Computed values

first intermediate in the aqueous cleavage of the Si-N bond of Si(NH2)2-NH in the ring Si(NH2)2NH(SiH2NH)3 (a cluster model of silicon nitride) by acid hydrolysis with H3O⁺, 3 further explicit waters, etchant at 1 mol/L, associative path; at this point: adduct / ωB97M-V/SMD//B3LYP-D4 / Wiberg bond index of the Si–N bond to the leaving group 0.77 / q_IAO(central Si) 1.72 e / IAO partial charge of the leaving nitrogen atom -1.18 e / Wiberg bond index of the newly formed Si–O bond 0.41
solvated second intermediate (INT2) in F⁻ cleavage of the Si-N bond of cluster SiF3-N(CH3)SiH3 (SiCN model) in aqueous solution, 3 further explicit waters, etchant at 1 mol/L, associative path; at this point: adduct / ωB97M-V/SMD//B3LYP-D4 / Wiberg bond index of the Si–N bond to the leaving group 0.63 / q_IAO(central Si) 1.93 e / IAO partial charge of the leaving nitrogen atom -1.03 e / Wiberg bond index of the newly formed Si–O bond 0.34
IM3 in the hydrolysis of the Si-N bond of SiF3-NHSi(OH)3 (Si₃N₄ cluster model) by water with H3PO4 as helper, in aqueous solution, 3 further explicit waters, etchant at 1 mol/L, associative path; at this point: adduct / ωB97M-V/SMD//B3LYP-D4 / Wiberg bond index of the Si–N bond to the leaving group 0.46 / q_IAO(central Si) 1.94 e / IAO partial charge of the leaving nitrogen atom -0.96 e
second reaction intermediate for Si–N bond cleavage by H3PO4 in the silicon nitride cluster model SiF3-NHSiH3 in aqueous solution, 6 further explicit waters, etchant at 1 mol/L, associative path; at this point: adduct / ωB97M-V/SMD//B3LYP-D4 / Wiberg bond index of the Si–N bond to the leaving group 0.47 / q_IAO(central Si) 2.02 e / IAO partial charge of the leaving nitrogen atom -0.94 e / Wiberg bond index of the newly formed Si–O bond 0.67
first intermediate in the wet etching of silicon nitride by HF2⁻(aq), modeled as Si-N bond breaking in the SiF3-NHSiH3 cluster, 4 further explicit waters, etchant at 1 mol/L, associative path; at this point: adduct / ωB97M-V/SMD//B3LYP-D4 / Wiberg bond index of the Si–N bond to the leaving group 0.74 / q_IAO(central Si) 2.00 e / IAO partial charge of the leaving nitrogen atom -1.18 e
the second transition state in the aqueous cleavage of the Si-N bond of Si(NH2)2(OH)-N(SiH3)2 (a cluster model of silicon nitride) by H2PO4⁻, 3 further explicit waters, etchant at 1 mol/L, associative path; at this point: H transfer / ωB97M-V/SMD//B3LYP-D4 / Wiberg bond index of the Si–N bond to the leaving group 0.66 / q_IAO(central Si) 1.75 e / IAO partial charge of the leaving nitrogen atom -1.34 e